La2RhSn2 in C2/m was studied in r2SCAN, where its lightness in the CIE L*a*b* color space equals 74, its color coordinate a* equals -2, its colour coordinate b* equals 2 and its colour coordinate C* (CIELAB) equals 3.
Within r2SCAN, LuB4 in P4/mbm is found to have a mean atoms-in-molecules (AIM) basin volume for Lu of 13.4 Å3 and a mean atoms-in-molecules (AIM) basin volume for B of 8.8 Å3.
Within r2SCAN, monoclinic K5AtO6 in C2/m, no. 12 is found to have a distance between the nearest astatine and oxygen atoms of 2.02 angstrom and a distance between the nearest potassium and oxygen atoms of 2.64 angstrom.
Within r2SCAN, tetragonal SrPdPtGe2 in I-4m2, no. 119 is found to have an Im ε_inter at ħω = 0.5 eV of 55, an Im ε_inter at ħω = 0.75 eV of 32, an Im ε_inter at ħω = 1 eV of 19, an Im ε_inter at ħω = 1.25 eV of 12, an Im ε_inter at ħω = 1.5 eV of 9.2 and an Im ε_inter at ħω = 2 eV of 9.3.